Calculated properties

According to PBEsol ΔSCF on r2SCAN+rVV10 geometries, a Cl atom (bonded to Si, and to Ta of the surface; one of 3 alike) of intact adsorbed SiCl4 on bare cubic TaN(100), distorted (coverage 0.65 per nm²) (remark: its lab check passed, but had no case like this; the thin slab distorts; the surface is metastable, as it has a lower form; partly dissociated, with a bond stretched by over 18%; the slab is probably too thin, so it may be 0.4 eV off; at best metastable, as a reacted form is lower) has a Cl 2p3/2 binding energy (referenced to the Fermi level, calibrated to one measured line) of 199.27 eV.
At the r2SCAN ΔSCF on r2SCAN+rVV10 geometries level, a Cl atom (bonded to Hf, and to Ga of the surface) of intact adsorbed HfCl4 on bare β-Ga2O3(010) (coverage 0.73 per nm²) (remark: its lab check passed, but had no case like this; the surface is metastable, as it has a lower form; at best metastable, as a reacted form is lower; a bond of the surface opens) shows an EB(Cl 2p3/2) (adsorbate-free surface E_vac = 0, calibrated to one experimental line) of 205.29 eV.
At the PBEsol ΔSCF on r2SCAN+rVV10 geometries level, a Cl atom (bonded to Mo) of intact adsorbed MoO2Cl2 on bare wurtzite ZnO(10-10) surface (coverage 0.75 × 10¹⁴ cm⁻²) (remark: its lab check passed, but had no case like this; partly dissociated, with a bond stretched by over 18%; at best metastable, as a reacted form is lower; less sure, as electrons probably drifted into a level that the hole pulls down) shows an EB(Cl 2p3/2) (adsorbate-free surface E_vac = 0, calibrated to one experimental line) of 204.22 eV.
According to r2SCAN ΔSCF on r2SCAN+rVV10 geometries, a Cl atom (bonded to 3 Rh of the surface) of the adsorbed product of the step MoOCl4 → MoOCl3* + Cl* on adsorbate-free Rh(111) (coverage 1.01 × 10¹⁴ cm⁻²) (remark: its lab check passed, but had no case like this; the product may have lower forms) has a Cl 2p3/2 binding energy (referenced to the Fermi level, calibrated to one measured line) of 198.50 eV.